| formula | space group | functional | result |
|---|---|---|---|
| PbGe4 | #166 | r²SCAN+rVV10 | density of states within about 0.2 eV of the Fermi level 0.293 states/eV per atom |
| Zn6S2Te3Se | #1 | MACE-MPA-0+D3(BJ) (machine-learned potential) | volume 24 Å³ per atom |